Calculations on gaseous CoMe(CO) (name: carbonyl(methyl)cobalt) with binary-encounter-Bethe (BEB) theory on G0W0 levels//ωB97X-D3(BJ) (remark: not checked against measurements) yield a total electron-impact ionization cross section at 70 eV of 10.6 Å², a total electron-impact ionization cross section at 100 eV of 10.7 Å², a total electron-impact ionization cross section at 200 eV of 9.22 Å², a total electron-impact ionization cross section at 500 eV of 5.93 Å² and a total electron-impact ionization cross section at 1000 eV of 3.76 Å².